First-principles data

Au6ZnSb (gold zinc antimonide) (C2/m) | r2SCAN meta-GGA | volume: 18.5 Å³/atom
AlTiN2 (aluminum titanium nitride) (P4/mmm) | r2SCAN meta-GGA | elastic constant (C11): 590 GPa | elastic constant (C12): 99.0 GPa | elastic constant (C13): 169 GPa | elastic constant (C33): 459 GPa | elastic constant (C44): 215 GPa | elastic constant (C66): 196 GPa
CuCo5S8 (copper cobalt sulfide) (F-43m) | r2SCAN meta-GGA | field gradient Vzz (Cu): 0.00 ×10²¹ V/m²
B2 Mg0.5Hg0.5 | r2SCAN meta-GGA | colour CIELAB (L*): 97 | colour CIELAB (a*): -6 | colour CIELAB (b*): 12 | colour CIELAB (C*): 14